Calculated properties

r2SCAN+SOC run on LaAu2ZnGa2 (P-3m1) finished: volume = 20 Å³/atom
PBEsol run on Nb6PdTa5 (Immm) finished: volume = 17 Å³/atom
PBEsol run on Cu2Mg3Rh (P-3m1) finished: volume = 15 Å³/atom
MACE-MPA-0 (machine-learned potential) run on Au4CaPt2 (I4/mmm) finished: volume = 19 Å³/atom
LDA run on Br3Cl3Cs2KMo (Fmm2) finished: volume = 30 Å³/atom
LDA run on SbSe (C2/m) finished: volume = 27 Å³/atom
PBEsol run on PuOsB4 (Cmmm) (remark: not the ground state) finished: volume = 10 Å³/atom
MACE-MPA-0 (machine-learned potential) run on CoFe4Ga (Cm) finished: volume = 12 Å³/atom
r2SCAN run on ordered Ba0.5Sr0.5O (Cmmm) (remark: doubtful: two programs disagree under PBEsol) finished: volume = 25 Å³/atom
MACE-MPA-0 (machine-learned potential) run on CsErS2 (R-3m) finished: volume = 29 Å³/atom
vdW-DF2 run on ScNiLiAl (Imm2) finished: volume = 15 Å³/atom
LDA run on AsCd2Cs4Mg2Sb3 (Fmm2) finished: volume = 32 Å³/atom
HSE06+D3 run on ordered MgBr0.5I1.5 (Pm) finished: volume = 33 Å³/atom
PBEsol run on MgS3Sr2 (P-3m1) finished: volume = 23 Å³/atom
r2SCAN+D3(BJ)-ATM run on Al5CuRh6 (Cmmm) finished: volume = 13 Å³/atom
PBEsol run on InNaO2 (R-3m) finished: volume = 12 Å³/atom
PBEsol run on SrCaHf2Sb4 (P2/m) finished: volume = 28 Å³/atom
PBEsol run on ordered Nb3Te0.5S0.5 (Pm-3) finished: volume = 17 Å³/atom
MACE-MPA-0 (machine-learned potential) run on Co2O6SnTi (R3) finished: volume = 11 Å³/atom
vdW-DF3-opt2 run on Sc2SiZn3 (Fmmm) finished: volume = 16 Å³/atom
r2SCAN run on Ba5Cd4Pd4Sr (C2/m) finished: volume = 32 Å³/atom
r2SCAN run on Al5CaNiPd (Imm2) finished: volume = 17 Å³/atom
MACE-MPA-0 (machine-learned potential) run on H4MgSr (Cmc21) finished: volume = 12 Å³/atom
HSE06 run on CsBiSSe (R3m) finished: volume = 32 Å³/atom
PET-MAD-S 1.6 (machine-learned potential) run on LaGa6 (P4/nbm) (remark: doubtful) finished: volume = 20 Å³/atom
PBEsol run on B3Nb2V2 (C2/m) finished: volume = 12 Å³/atom
MS-B86bl run on Al5In3Pt6Si (R3) finished: volume = 17 Å³/atom
r2SCAN run on Cs2H4Ni (I4/mmm) finished: volume = 23 Å³/atom
EAM (force field) run on AlCo2Cu5 (Pmm2) finished: volume = 12 Å³/atom
PBEsol run on YScCu (P4/nmm) finished: volume = 22 Å³/atom
HSE06 run on N2Se2Sr5 (C2/m) finished: volume = 26 Å³/atom
r2SCAN+rVV10 run on Zr5NO2 (C2/c) finished: volume = 15 Å³/atom